Computed values

With DFT-r2SCAN, we obtain for an O atom (bonded to 2 Ga and 1 Zn; 3.83 Å from the defect) at interstitial H (charge -1; as a hydroxyl; nearest metals Ga at 2.3 Å, Zn at 2.5 Å, Ga at 2.7 Å, Ga at 2.8 Å and Zn at 3.0 Å) in low-density non-crystalline InGaZnO$_4$ (mass density 4.75 g/cm³) (remark: not checked against measurements; a learned potential made the glass; it may ionize in a larger cell; metals trap two of the electrons, and in HSE06 such forms are almost never as stable as charge +1; includes a lasting rearrangement of the glass; without the cell's charged background, about 0.2 eV higher per unit of positive charge; with the core hole its sign may differ) an initial-state O 1s binding energy relative to the average for oxygen in the defect-free film of 0.27 eV and an initial-state contribution to the O 1s binding energy shift, referenced to the same atom with no defect present of 0.13 eV.